Simulation summary

Within PBEsol, the (11-20) surface of ScGaN2 in P3m1 (10.2 Å film) (remark: doubtful: it includes the strain energy of another functional's geometry) is found to have an E_surf of 1.5 J/m2.
The (010) surface of Hf4ZrN5 in Immm (9.0 Å film) was studied in PET-OMat-S (machine-learned potential), where its E_surf equals 1.1 J/m2.
Within PBEsol, the L10 NiFe(110) surface in P4/mmm, no. 123 (d_slab = 10.7 Å) (remark: doubtful: it includes the strain energy of another functional's geometry) is found to have an E_surf of 3.0 J/m2.
Within SevenNet-l3i5 (machine-learned potential), the trigonal Ti3NbAl2C2(11-20) surface in P3m1, no. 156 (d_slab = 7.7 Å) is found to have an E_surf of 2.2 J/m2.
the B1 HfC(110) surface (d_slab = 6.6 Å) was studied in SevenNet-l3i5 (machine-learned potential), where its E_surf equals 3.1 J/m2. Experiment gives HfC (phase not stated) a mean surface energy of 2.13 J/m² (1723 K, multiphase equilibrium).
the trigonal Si5C(11-20) surface in P3m1, no. 156 (d_slab = 3.6 Å) was studied in r2SCAN (remark: doubtful: it includes the strain energy of another functional's geometry), where its E_surf equals 0.8 J/m2.
the cubic Li3Ag(110) surface in Fm-3m, no. 225 (d_slab = 11.3 Å) was studied in PBEsol, where its E_surf equals 0.7 J/m2.
Within PBEsol, the orthorhombic MgFeF4(010) surface in Cmmm, no. 65 (d_slab = 6.8 Å) is found to have an E_surf of 0.6 J/m2.
Within r2SCAN, the (010) surface of IrPtSi2 in P21/m (3.6 Å film) (remark: doubtful: it includes the strain energy of another functional's geometry) is found to have an E_surf of 1.5 J/m2.
The (11-20) surface of nickeline (NiAs) in P63/mmc (5.4 Å film) was studied in PET-OMat-S (machine-learned potential), where its E_surf equals 1.0 J/m2.
Within PET-OMat-S (machine-learned potential), the rhombohedral InGaZnO4(11-20) surface in R3m, no. 160 (d_slab = 5.0 Å) is found to have an E_surf of 1.1 J/m2.
Within SevenNet-l3i5+D3(BJ) (machine-learned potential), the rhombohedral ordered Ga0.5Al0.5P(11-20) surface in R3m, no. 160 (d_slab = 5.8 Å) is found to have an E_surf of 1.1 J/m2.
the rhombohedral AlCu(11-20) surface in R-3m, no. 166 (d_slab = 8.2 Å) was studied in PET-OMat-S (machine-learned potential), where its E_surf equals 1.2 J/m2.
Within r2SCAN, the tetragonal AgCuIn4(100) surface in I422, no. 97 (d_slab = 10.2 Å) is found to have an E_surf of 0.6 J/m2.
the α-quartz SiO2(0001) surface in P3121, no. 152 (d_slab = 5.5 Å) was studied in PW91 (remark: doubtful: it includes the strain energy of another functional's geometry), where its E_surf equals 2.3 J/m2. Measurements on SiO2 (quartz, P3121) find a mean surface energy of 0.78 J/m² (powder).
Within PBEsol, the orthorhombic TaW3(010) surface in Cmmm, no. 65 (d_slab = 6.8 Å) is found to have an E_surf of 3.5 J/m2.
the orthorhombic ordered Ge0.5Sn0.5O2(010) surface in Cmmm, no. 65 (d_slab = 13.3 Å) was studied in SevenNet-l3i5 (machine-learned potential), where its E_surf equals 0.9 J/m2.
The (11-20) surface of MoRuN2 in P63/mmc (4.3 Å film) was studied in PET-OMAD-S (machine-learned potential), where its E_surf equals 2.2 J/m2.
The (0001) surface of Si3As3N in P63/m (9.6 Å film) was studied in PBEsol+D3(BJ) (remark: doubtful: it includes the strain energy of another functional's geometry), where its E_surf equals 0.3 J/m2.
the tetragonal Mn2ZnAl(110) surface in P4/mmm, no. 123 (d_slab = 7.7 Å) was studied in PET-OMat-S (machine-learned potential), where its E_surf equals 1.7 J/m2.
the D1a MoNi4(110) surface (d_slab = 12.2 Å) was studied in WC (remark: doubtful: it includes the strain energy of another functional's geometry), where its E_surf equals 2.9 J/m2.
Within PBE, the tetragonal PtCdPb(100) surface in P4/nmm, no. 129 (d_slab = 7.1 Å) is found to have an E_surf of 0.5 J/m2.
the rhombohedral Si2CGe(11-20) surface in R3m, no. 160 (d_slab = 5.3 Å) was studied in revPBE+D3(BJ) (remark: doubtful: it includes the strain energy of another functional's geometry), where its E_surf equals 1.6 J/m2.
Within SevenNet-l3i5 (machine-learned potential), the zircon-type HfSiO4(110) surface (d_slab = 7.0 Å) is found to have an E_surf of 1.2 J/m2.
Within PW91, the monoclinic Pt4Pd(100) surface in C2/m, no. 12 (d_slab = 8.0 Å) (remark: doubtful: it includes the strain energy of another functional's geometry) is found to have an E_surf of 2.0 J/m2.
the trigonal Pb3SSe2(11-20) surface in P-3m1, no. 164 (d_slab = 8.7 Å) was studied in r2SCAN (remark: doubtful: it includes the strain energy of another functional's geometry), where its E_surf equals 0.3 J/m2.
the rhombohedral SrCu2Ga(11-20) surface in R-3m, no. 166 (d_slab = 8.4 Å) was studied in r2SCAN (remark: doubtful: it includes the strain energy of another functional's geometry), where its E_surf equals 1.1 J/m2.
Within PBE, the monoclinic In2S2Se(100) surface in C2, no. 5 (d_slab = 19.8 Å) is found to have an E_surf of 0.3 J/m2.
Within MACE-MPA-0 (machine-learned potential), the monoclinic YNbO4(001) surface in P2/c, no. 13 (d_slab = 7.9 Å) is found to have an E_surf of 0.8 J/m2.
Within MACE-MPA-0 (machine-learned potential), the monoclinic SnGeSb2Te5(010) surface in Cm, no. 8 (d_slab = 6.1 Å) is found to have an E_surf of 0.1 J/m2.
the cubic Cs3AlF6(110) surface (d_slab = 9.8 Å) was studied in r2SCAN, where its E_surf equals 0.3 J/m2.
the hexagonal CsZrBr3(10-10) surface in P63/mmc, no. 194 (d_slab = 13.8 Å) was studied in WC (remark: doubtful: it includes the strain energy of another functional's geometry), where its E_surf equals 0.1 J/m2.